{"formula": "hafnium trisulphide (HfS3)", "sg": "P2_1/m, no. 11", "case": "applied [100]–[010] shear of +3.6%", "xc": "r²SCAN+rVV10", "energy relative to the unstrained structure [meV/atom]": 3.135, "shearing stress [GPa]": 1.370}
{"formula": "C2 Si1 Ti1", "sg": "P3m1, no. 156", "case": "uniaxially strained by -1% along [0001]", "xc": "GGA-PBEsol", "energy relative to the unstrained structure [meV/atom]": 0.437, "axial stress under uniaxial loading (tensile positive) [GPa]": -1.045}
{"formula": "Cd1 Cu1 Ga1 S3", "sg": "Cm, no. 8", "case": "under biaxial strain of +1.5% in the (001) plane", "xc": "GGA-PBEsol", "energy relative to the unstrained structure [meV/atom]": 2.686, "average in-plane normal stress (+ tensile, − compressive) [GPa]": 1.408}
{"formula": "AcSCl", "sg": "F-43m", "case": "+1% biaxial strain in the (111) plane", "xc": "GGA-PBEsol", "energy relative to the unstrained structure [meV/atom]": 1.231, "average in-plane normal stress (+ tensile, − compressive) [GPa]": 0.739}